First-principles data

Calculations on alpha-cristobalite germanium oxide in P4<sub>1</sub>2<sub>1</sub>2 with PET-OMAD-S (machine-learned potential) yield a G<sub>VRH</sub> of 22.99 GPa, a Hill-averaged Young's modulus of 49.31 GPa, an elastic stiffness constant C<sub>11</sub> of 41.09 GPa, an elastic stiffness constant C<sub>12</sub> of 4.34 GPa, an elastic stiffness constant C<sub>13</sub> of 10.55 GPa and an elastic stiffness constant C<sub>33</sub> of 40.32 GPa. When GeO2 (amorphous, vitreous) is measured, the Young's modulus is 43.3 GPa (298 K). When GeO2 (rutile, P42/mnm) is measured, the shear modulus is 150.9 GPa (293 K, Hill average of single-crystal elastic constants, ultrasonic pulse).